compound; space group; method; result; observed
MnSeO4; I-4; r²SCAN+U; density 2.86 g/cm³; MnSeO4 (α, NiSO4 type, Cmcm): density = 4.175 g/cm³ (X-ray density)
GeBrCl; Pmn2₁, no. 31; rev-vdW-DF2; "density 3.70 g/cm³; energy above competing phases 32 meV/atom"; -
Mn2RuPd; Fm-3m; DFT-r2SCAN; bulk modulus 167 GPa; -
LaBa₂SbO₆; C2/m, no. 12; DFT-r2SCAN; volume 16.2 Å³/atom; -
Be₄ZrSc; F4̄3m, no. 216; DFT-r2SCAN; formation energy -0.08 eV/atom; -
KAu2Bi; Pmmn; DFT-r2SCAN; formation energy -0.27 eV/atom; -
BiRb₂Cs; Fm3̄m, no. 225; r²SCAN+rVV10; "density 4.75 g/cm³; cohesive energy 1.77 eV/atom"; -
Lu2H2TeSe; Pmc21; DFT-HSE06; computed least direct gap 2.41 eV; -